Computed values

compound & case & method & remark & ¹⁷O quadrupolar coupling constant C_Q [MHz] \\
\hline
amorphous InGaZnO$_{4}$ with a low mass density of 5.53 g cm⁻³ & O atom (bonded to 3 Ga; to 4 Ga without the defect; 2.17 Å from the defect) at an O vacancy holding one H (charge +1; as H on metal; the missing O was bonded to 3 Ga and 1 Zn; nearest metals Ga at 2.1 Å, Zn at 2.2 Å, Ga at 2.4 Å, Ga at 2.5 Å and Ga at 3.1 Å) & HSE06 on r2SCAN geometries & such values missed their lab check; a learned potential made the glass; the structure isn't a minimum in HSE06 & 6.34 \\